First-principles data

Calculations on Nb2WV3C3 (space group R3, rhombohedral) with vdW-DF-cx yield a ΔH_mix relative to NbVC (P3m1) and WVC (P3m1) of -11.20 meV/atom.

With DFT (r2SCAN), we obtain for the (11-20) surface of CuZnSTe (space group R3m) (3.8 Å film) a mean nearest-neighbour (NN) spacing of 2.254 Å, a film thickness (nucleus to nucleus) of 2.384 Å and a closest atom–atom distance of 2.179 Å.